rhombohedral perovskite lanthanum aluminate, substitutional Hf on the Al site complexed with substitutional N on the O site, most stable geometry for each charge state by DD-r2SCAN (remark: not checked against measurements) → transition level above valence band (+2/0) 1.77 eV
monoclinic HfO2 (P21/c), S on O's site next to a vacancy of O, on the O site with 3 Hf neighbours at a mean 2.08 Å and the O site with 3 Hf neighbours at a mean 2.08 Å, net spin 0 μB at charge +2 and 1 μB at charge +1, in a metastable form at charge +1 by r2SCAN meta-GGA (remark: it has rearranged away from the named sites; this method missed its lab check) → transition level above valence band (+2/+1) 3.55 eV, transition level below conduction band (+2/+1) 1.03 eV
B1 magnesium oxide, substitutional Ga on the Mg site complexed with substitutional Ga on the Mg site, most stable geometry for each charge state by HSE06 hybrid DFT (remark: the pair may not be bound; not checked against measurements) → transition level above valence band (0/-2) 5.95 eV, pressure coefficient of the transition level's height above the valence band (0/-2) 54 meV/GPa, pressure coefficient of the transition level's depth below the conduction band (0/-2) 10 meV/GPa
c-boron nitride, antisite N on the B sublattice, net spin moment: 0 μB for charge +2, 1 μB for charge +1 by HSE06 hybrid DFT → transition level above valence band (+2/+1) 1.46 eV, transition level below conduction band (+2/+1) 4.33 eV
InAlP2 (P-4m2), Ir on Al's site by G₀W₀@r2SCAN + r2SCAN relaxation energies (remark: spin-orbit coupling matters here, and is left out; less sure for a partly filled d or f shell; a charge may not be stable; a lower state may be missing; not converged with the cell's size; not checked against measurements) → transition level above valence band (+2/+1) 0.26 eV
zinc-blende gallium arsenide, substitutional F on the As site by DD-RSH-CAM (remark: spin-orbit coupling matters here, and is left out; a charge may not be stable) → transition level above valence band (0/-1) 1.57 eV, transition level below conduction band (0/-1) 0.00 eV
cubic ordered AlSb0.75As0.25 (#215), P in an interstitial position, ordered alloy by HSE06 hybrid DFT (remark: a lower state may be missing; the guest may have taken a host atom's site; spin-orbit coupling matters here, and is left out; a charge may not be stable; this method missed its lab check) → transition level above valence band (+3/+1) 0.18 eV, transition level below conduction band (+3/+1) 1.24 eV
W-site Si paired with a neighbouring Se vacancy in free-standing ML 2H-WSe2 by HSE06 hybrid DFT (remark: such values missed their lab check) → transition level above valence band (+1/0) 0.17 eV, transition level below conduction band (+1/0) 1.91 eV, transition level relative to the vacuum level (+1/0) -5.31 eV, transition level above valence band (0/-1) 1.20 eV, transition level below conduction band (0/-1) 0.87 eV, transition level relative to the vacuum level (0/-1) -4.27 eV
3R-molybdenum disulfide (#160), substitutional Rh on the Mo site by HSE06 hybrid DFT (remark: less sure for a partly filled d or f shell; a charge may not be stable) → transition level above valence band (-1/-2) 1.15 eV, transition level below conduction band (-1/-2) 0.14 eV
ferroelectric lithium niobate, substitutional Ni on the Nb site by G₀W₀@r2SCAN + r2SCAN relaxation energies (remark: less sure for a partly filled d or f shell; a charge may not be stable; the host's gap is unsure; not converged with the cell's size; not checked against measurements) → transition level above valence band (-1/-2) 2.34 eV
β-gallium oxide, substitutional Cl on the O site complexed with substitutional Zn on the Ga site, most stable geometry for each charge state by DD-r2SCAN (remark: not checked against measurements) → transition level above valence band (+1/0) 1.20 eV, pressure coefficient of the transition level's height above the valence band (+1/0) -12 meV/GPa, pressure coefficient of the transition level's depth below the conduction band (+1/0) 57 meV/GPa
diamond cubic silicon (#227), substitutional Zn dopant complexed with a substitutional Zn dopant, most stable geometry for each charge state by HSE06 hybrid DFT (remark: the spin is unsure) → transition level above valence band (0/-1) 0.33 eV, pressure coefficient of the transition level's height above the valence band (0/-1) 1 meV/GPa, pressure coefficient of the transition level's depth below the conduction band (0/-1) -19 meV/GPa
cubic indium phosphide (#216), antisite P on the In sublattice, net spin moment: 0 μB for charge +2, 1 μB for charge +1 by HSE06 hybrid DFT → transition level above valence band (+2/+1) 0.99 eV, transition level below conduction band (+2/+1) 0.36 eV
alpha-quartz silica (#154), substitutional Al on the Si site complexed with Cu in an interstitial position, most stable geometry for each charge state by HSE06 hybrid DFT (remark: not checked against measurements) → transition level above valence band (+1/0) 2.64 eV, pressure coefficient of the transition level's height above the valence band (+1/0) 50 meV/GPa, pressure coefficient of the transition level's depth below the conduction band (+1/0) 55 meV/GPa
cubic ordered Mg0.25Zn0.75Se (#215), P in an interstitial position, ordered alloy by HSE06 hybrid DFT (remark: a lower state may be missing; a charge may not be stable; the host's gap may be too narrow; this method missed its lab check) → transition level above valence band (+1/0) 1.61 eV, transition level below conduction band (+1/0) 1.03 eV, transition level above valence band (0/-1) 1.66 eV, transition level below conduction band (0/-1) 0.98 eV
cubic Y2O3 (Ia-3), Ca on Y's site next to Si on Y's site, in its lowest form at each charge by r2SCAN meta-GGA (remark: the pair may not be bound; its two charges lie on unlike sites or axes; not checked against measurements) → transition level above valence band (0/-2) 4.24 eV, pressure coefficient of the transition level's height above the valence band (0/-2) 43 meV/GPa, pressure coefficient of the transition level's depth below the conduction band (0/-2) -16 meV/GPa
interstitial W in amorphous GeS2, energetically preferred site of each cell, arithmetic mean over cells by PBEsol on r2SCAN geometries (remark: not checked against measurements; a learned potential made the glass; charge or spin leaves the guest in some cells; the guest binds to a flaw of the glass in some cells; an electronic state is unsure) → transition level above valence band (+2/+1) 0.03 eV
4H-SiC (P63mc), Fe on Si's site, on the hexagonal site of Si, net spin 5 μB at charge -1 and 4 μB at charge -2 by HISS (remark: this method missed its lab check) → transition level above valence band (-1/-2) 2.95 eV, transition level below conduction band (-1/-2) 0.73 eV
Si2N2O (Cmc21), Bi on Si's site, net spin 0 μB at charge -1 and 1 μB at charge -2 by HSE06 hybrid DFT (remark: it has rearranged away from the named sites; one charge is never the lowest (negative U)) → transition level above valence band (-1/-2) 6.05 eV, transition level below conduction band (-1/-2) 0.55 eV
normal spinel magnesium aluminate, Pd in an interstitial position by HSE06 hybrid DFT (remark: a lower state may be missing; less sure for a partly filled d or f shell; the host's gap may be too narrow; this method missed its lab check) → transition level above valence band (+3/+2) 1.75 eV, transition level below conduction band (+3/+2) 5.43 eV, transition level above valence band (+2/+1) 2.81 eV, transition level below conduction band (+2/+1) 4.37 eV, transition level above valence band (+1/0) 4.06 eV, transition level below conduction band (+1/0) 3.13 eV
hexagonal lanthanum oxide (#164), substitutional Au on the La site by HSE06 hybrid DFT (remark: spin-orbit coupling matters here, and is left out; less sure for a partly filled d or f shell; r2SCAN misplaces the host's 4f levels; the host's gap may be too narrow) → transition level above valence band (0/-2) 2.23 eV, transition level below conduction band (0/-2) 3.00 eV, transition level above valence band (-2/-4) 3.88 eV, transition level below conduction band (-2/-4) 1.35 eV
cubic boron arsenide, antisite As on the B sublattice complexed with antisite As on the B sublattice, most stable geometry for each charge state by HSEsol (remark: not checked against measurements) → transition level above valence band (+1/0) 0.95 eV, pressure coefficient of the transition level's height above the valence band (+1/0) -2 meV/GPa, pressure coefficient of the transition level's depth below the conduction band (+1/0) -5 meV/GPa
YAG (Y3Al5O12) (Ia-3d), Pd on Al's site, on the 16a site with 6 O neighbours at a mean 1.92 Å by r2SCAN with HSE06 band edges (remark: less sure for a partly filled d or f shell; a charge may not be stable; the host's gap may be too narrow) → transition level above valence band (-1/-2) 5.38 eV, transition level below conduction band (-1/-2) 0.87 eV, transition level above valence band (-2/-3) 5.42 eV, transition level below conduction band (-2/-3) 0.83 eV
cuprite (cuprous oxide), substitutional Sc on the Cu site by r2SCAN with HSE06 band edges (remark: spin-orbit coupling matters here, and is left out; less sure for a partly filled d or f shell; may be too deep; only probably shallow) → transition level above valence band (+1/0) 1.82 eV, transition level below conduction band (+1/0) 0.21 eV
triclinic ordered GeSe0.25S0.75 (#2), substitutional O on the S site, chemically ordered alloy, 2i site, 3 Ge neighbors, mean bond length 2.43 Å by DD-RSH-CAM (remark: a charge may not be stable) → transition level above valence band (0/-2) 1.48 eV, transition level below conduction band (0/-2) 0.09 eV
ordered Hf0.5Zr0.5O2 (#7), substitutional Mg on the Hf site complexed with H in an interstitial position, net magnetization 1 μB (q = +2), 0 μB (q = +1), metastable geometry for q = +1 by HSE06 hybrid DFT (remark: the host itself traps this carrier about as well) → transition level above valence band (+2/+1) 0.56 eV, transition level below conduction band (+2/+1) 5.06 eV
α-alumina, Ni in an interstitial position, net spin moment: 1 μB for charge +1, 0 μB for charge 0 by HSE06 hybrid DFT → transition level above valence band (+1/0) 6.22 eV, transition level below conduction band (+1/0) 1.90 eV
Si2CN4 (Aea2), Gd on C's site by G₀W₀@r2SCAN + r2SCAN relaxation energies (remark: an unsure finite-size correction; the host's gap may be too narrow; a doubtful quasiparticle; not converged with the cell's size; not checked against measurements; 4f levels left out) → transition level above valence band (+3/+2) 1.71 eV
tetragonal barium titanate, substitutional Ca on the Ba site by HSE06 hybrid DFT (remark: the perfect host is probably unstable at 0 K; the carriers may be the host's own; a charge may not be stable; the host's gap is unsure) → transition level above valence band (+2/0) 0.60 eV, transition level below conduction band (+2/0) 2.74 eV
baddeleyite (zirconia), substitutional La on the Zr site, net spin moment: 1 μB for charge 0, 0 μB for charge -1 by r2SCAN meta-GGA (remark: the same atoms are lower as another defect; this method missed its lab check) → transition level above valence band (0/-1) 0.17 eV, transition level below conduction band (0/-1) 3.99 eV
extra Ti atom in organosilicate glass (SiCOH) with one methyl group to each Si, energetically preferred site of each cell, arithmetic mean over cells by r2SCAN+rVV10 on r2SCAN geometries (remark: not checked against measurements; the glass is a bond-switching model) → transition level above valence band (+2/+1) 2.28 eV, transition level above valence band (+1/0) 3.14 eV
stibnite antimony trisulfide, Ta in an interstitial position by G₀W₀@r2SCAN + r2SCAN+rVV10 relaxation energies (remark: a lower state may be missing; spin-orbit coupling matters here, and is left out; less sure for a partly filled d or f shell; not converged with the cell's size; not checked against measurements) → transition level above valence band (+3/+1) 1.12 eV, transition level above valence band (+1/-1) 1.35 eV